First-principles data

We ran vdW-DF-cx on BaTiO3 in Amm2 and found that its computed smallest direct gap is 2.305 eV. Experimentally, BaTiO3 (tetragonal, P4mm) has a smallest direct gap of 3.13 eV (single crystal, 298 K, from k^2 extrapolation, optical absorption edge).
When Al2PAs in P3m1 is calculated with GFN1-xTB (tight binding) (remark: without LO-TO splitting), the highest zone-center phonon frequency is 418 cm⁻¹.
We ran DFT (PBEsol) on Li2FeCoP2 in P-4m2 (+1% biaxial strain in the (001) plane) and found that its computed band gap is 0.00 eV.
When Y2ScInN4 in I-4m2 (+4.5% biaxial strain in the (001) plane, other dimensions held) is calculated with DFT (PBE), the mean distance to the nearest neighbour is 2.342 Å, the shortest distance from N to its first shell of neighbours is 2.270 Å and the longest distance from N to its first shell of neighbours is 2.506 Å.